When the (H<sub>i</sub>–Ge<sub>Si</sub>) defect complex in diamond cubic Si (Fd-3m) (M<sub>tot</sub> = 0 μ_B at q = +1, M<sub>tot</sub> = 1 μ_B at q = 0) is calculated with HISS (remark: one charge is never the lowest (negative U); such barriers missed their lab check, and real ones can be far lower), the nonradiative electron capture barrier in the Marcus approximation, charge state +1 before capture is 0.10 eV.
When P on Si's site next to a vacancy of O in α-quartz SiO2 (P3221) (net spin 0 μB at charge +1 and 1 μB at charge 0, in a metastable form at charge 0) is calculated with DD-r2SCAN (remark: the carrier changes its orbital on the way; one vibration describes it poorly; such barriers missed their lab check, and real ones can be far lower), the nonradiative electron capture barrier in the Marcus approximation, charge state +1 before capture is 0.07 eV and the Marcus barrier for valence-band hole capture by the 0 charge state is 2.37 eV.
We ran DD-r2SCAN on interstitial Hf in monoclinic HfO2 (P21/c) (net spin 0 μB at charge +2 and 1 μB at charge +1) (remark: a lower electronic state was found; such barriers missed their lab check, and real ones can be far lower) and found that its nonradiative electron capture barrier in the Marcus approximation, charge state +2 before capture is 0.31 eV.
We ran r2SCAN on the (V<sub>Ga</sub>–Mn<sub>Ga</sub>) defect complex in wurtzite GaN (P6<sub>3</sub>mc) (M<sub>tot</sub> = 2 μ_B at q = -1, M<sub>tot</sub> = 3 μ_B at q = -2) (remark: the spin is unsure; may be a broken-symmetry spin state; other motions may carry the capture; the carrier moves to other atoms on the way, and a lower barrier may exist; such barriers missed their lab check, and real ones can be far lower) and found that its Marcus barrier for valence-band hole capture by the -2 charge state is 0.50 eV.
We ran r2SCAN on the (V<sub>Si</sub>–V<sub>Si</sub>) defect complex in 4H-SiC (on two quasi-cubic Si lattice sites, total spin moment 2 μB in the 0 charge state and 3 μB in the -1 charge state) (remark: the same atoms are lower as another defect; the spin is unsure; may be a broken-symmetry spin state; such barriers missed their lab check, and real ones can be far lower) and found that its Marcus barrier for valence-band hole capture by the -1 charge state is 0.74 eV.
We ran DD-r2SCAN on Y on Si's site in beta-Si3N4 (P63/m) (net spin 2 μB at charge +1 and 1 μB at charge 0) (remark: it has rearranged away from the named sites; such barriers missed their lab check, and real ones can be far lower) and found that its Marcus barrier for valence-band hole capture by the 0 charge state is 0.00 eV.